- P42/nmc tetragonal ZrO2:(Ta,N), Ta on 12.5% of cation sites, N on 6.25% of anion sites, cell and ions relaxed to zero stress, single Zr28Ta4O60N4 SQS cell: HSE06 (remark: not checked against measurements) computed VBM–CBM gap (counting any defect levels) 4.98 eV